α-cristobalite SiO2(101) surface with 4.9 single silanol groups per nm², band of the Si-O stretch of OH bonded to Hf and Si (one mode per cell) at the reacting site after the step O-Hf(OMe)3* → O-HfH(OMe)2* + H2C=O (earlier: Hf(OMe)4 monomer binds at O-H and loses OMe as MeOH), 1.6 nm² surface cell | rev-vdW-DF2 (remark: such values missed their lab check in r2SCAN+rVV10; the product may have lower forms) | harmonic vibrational frequency: 797 cm-1